Simulation summary

* O vacancy near the amorphous SiO₂/amorphous InGaZnO₄ interface, a-InGaZnO₄ side of interface 1, d = 0.8 Å: TASK (remark: one site in one model; the glass itself may hold the carrier; includes a wider rearrangement of the stack; an unsure charge correction; a lower structure may be missing; the same calculation in HSE06 missed its lab check) (+2/0) charge transition level above the VBM of amorphous InGaZnO₄ 2.25 eV
* near-interface Ti_Ga in an a-Al₂O₃/a-InGaZnO₄ stack, 0.5 Å from interface 2 in a-InGaZnO₄, coordinated by 5 O: TASK (remark: one site in one model; one charge is only metastable; the glass itself may hold the carrier) (+1/0) charge transition level above the VBM of amorphous InGaZnO₄ 3.17 eV